At the PBEsol+D3 level, Ag3LiNa2C6 (space group R32) (uniaxial [11-20] strain of +0.75%) shows a volume per atom of 18.7 Å³ per atom.
According to GGA-PBEsol, Cu5Ca (space group F-43m) has a volume per atom of 14.0 Å³ per atom.
At the GGA-PBEsol level, ScSrF5 (space group P-1) (remark: doubtful) shows a direction-averaged hole mass m_h (harmonic mean) of 1.557 m₀.
According to vdW-DF-cx, Al2CuAgSe4 (space group I-42m) (remark: without LO-TO splitting) has a highest phonon wavenumber at q = 0 (without LO–TO splitting) of 385 cm⁻¹.
According to DFT-LDA, Ga6PdY (space group P4/mmm) (remark: doubtful) has a D(E) averaged from about 0.2 eV below to about 0.2 eV above E_F of 0.274 states/eV per atom.
At the PET-MAD-S 1.6 (machine-learned potential) level, CdZnO2 (space group P-4m2) shows an energy of mixing ΔE_mix (reference states: ZnO and CdO, both in space group F-43m) of 18.08 meV atom⁻¹.
According to GGA-PBEsol, AuNb2C (space group R-3m) has an elastic Debye temperature θ_D of 389.4 K.
According to HISS, La6CuAuGa4 (space group I4/mmm) has a volume per atom of 26.9 Å³ per atom.